HfTiSi2 [Pmc2_1, No. 26], titanium-site zirconium, dopant: Zr, 25%
functional: DFT-PBE
density of states within about 0.4 eV of the Fermi level: 0.355 states/eV per atom

SnSi5 [P2/m], neutral O interstitial, 24-atom cell, Sn-rich
functional: SevenNet-0 (machine-learned potential)
formation energy: -2.71 eV

CsRbI2 [R-3m, No. 166], (11-20) facet, t_film = 5.4 Å
functional: revPBE
remark: doubtful: it includes the strain energy of another functional's geometry
surface energy: 0.13 J/m2

InGa2N3 [I-4m2, No. 119], nitrogen-site carbon (next to 4 Ga), +2% biaxial strain in the (001) plane (indexed on the ordered cell), 16.7% C doping
functional: DFT-PBEsol
calculated widest gap near the Fermi level: 0.705 eV
calculated gap between filled and empty levels: 0.000 eV

M'-yttrium tantalate [P2/c, No. 13], (010) facet, t_film = 10.8 Å
functional: DFT-PBE
remark: doubtful: it includes the strain energy of another functional's geometry
surface energy: 0.60 J/m2

hexagonal lanthanum(III) chloride, (0001) facet, t_film = 6.6 Å
functional: DFT-r2SCAN
mean distance to the nearest neighbour: 2.801 Å
distance between the film's outermost nuclei: 4.671 Å
shortest distance between two atoms: 2.746 Å

BaSrCl4 [P4/mmm, No. 123], neutral barium vacancy, supercell of 24 atoms
functional: DFT-PBEsol
calculated widest gap near the Fermi level: 4.938 eV
calculated gap between filled and empty levels: 0.000 eV

Mg3Cu5 [Amm2, No. 38], (010) facet, t_film = 17.9 Å
functional: DFT-PBEsol
mean distance to the nearest neighbour: 2.543 Å
distance between the film's outermost nuclei: 16.91 Å
shortest distance between two atoms: 2.441 Å